Task: estimate the PW91 result for LiAgCl2 in P4/mmm, no. 123.
Answer: energy of mixing from LiCl and AgCl in the Fm-3m structure 31.25 meV/atom